Calculated properties

When the added Ni atom (originally bonded to 4 Cl) on NiCl2(10-14) with an extra NiCl2 formula unit (A = 1.44 nm² per surface cell) is calculated with r2SCAN+rVV10, the Bader atomic charge of Ni is 1.09 e and the d_min(Ni–surface) is 2.24 angstrom.